Calculated properties

Compound  Symmetry  Theory  Remark  Result
ThCo2SiC  Cmcm, no. 63  r²SCAN  -  formation energy from the elements -0.46 eV per atom
Pd6ZnAl5  Immm, no. 71  r²SCAN  -  free-carrier plasma frequency 7.70 eV; Fermi-surface rms average of v_F 10.2 ×10⁵ m/s; figure of merit ρ_0λ 8.66 ×10⁻¹⁶ Ω m²; ω_p,min 7.51 eV; Drude plasma energy (maximum over directions) 7.82 eV; electrical resistivity times electron mean free path (ρ·λ) for transport along the best axis 8.35 ×10⁻¹⁶ Ω m²
Mg5PdIn2  I4/mmm, no. 139  r²SCAN  -  free-carrier plasma frequency 7.12 eV; Fermi-surface rms average of v_F 10.7 ×10⁵ m/s; figure of merit ρ_0λ 10.9 ×10⁻¹⁶ Ω m²; ω_p,min 6.69 eV; Drude plasma energy (maximum over directions) 7.33 eV; electrical resistivity times electron mean free path (ρ·λ) for transport along the best axis 10.5 ×10⁻¹⁶ Ω m²
NdPmO2Se  P3m1, no. 156  r2SCAN shifted to the HSE06 gap  4f levels left out  direct absorption edge (α = 1 μm⁻¹) 4.08 eV; calculated offset of the absorption onset above the band gap 0.95 eV; direct absorption edge (α = 10 μm⁻¹) 4.60 eV; absorption coefficient at 589 nm from direct transitions 0.00 per μm; ideal PCE at 0.5 μm absorber thickness (direct transitions only) 0.0 %
CaScF5  Immm, no. 71  r²SCAN  -  pressure coefficient of the band gap dE_g/dP 52.6 meV/GPa; calculated dE_g/d ln V -3.80 eV; calculated hydrostatic deformation potential of the lowest direct gap (dE/d ln V) -3.80 eV; K 72.2 GPa
Co3RhSe8  C2/m, no. 12  r2SCAN+rVV10  -  lightness in the CIE L*a*b* color space 76; a* value 0.00; CIELAB yellow-blue coordinate b* 0.00; colour coordinate C* (CIELAB) 0.00
YSc2Ru3  P4/mmm, no. 123  r²SCAN  -  Bader volume averaged over Y sites 13.9 Å³; Bader volume averaged over Sc sites 10.2 Å³; Bader volume averaged over Ru sites 23.2 Å³
ordered Mg0.5Hg0.5S  Pmc2_1, no. 26  r²SCAN  -  Bader volume averaged over Mg sites 6.4 Å³; Bader volume averaged over Hg sites 25.1 Å³; Bader volume averaged over S sites 32.8 Å³
Y3RhIn3Ge2  P-62m, no. 189  r²SCAN  -  B_0 90 GPa
SrAgZn  Imm2, no. 44  r²SCAN  -  lightness in the CIE L*a*b* color space 87; a* value -4; CIELAB yellow-blue coordinate b* -1; colour coordinate C* (CIELAB) 4
Ag2TeF6  P4_2/mnm, no. 136  r²SCAN  -  V/N 17.2 Å³/atom
RbKPdSe2  Imm2  r2SCAN+rVV10  -  number of electrons in occupied 4p states per Se atom 4.9; band center ε_4p − E_VBM of occupied Se states -2.06 eV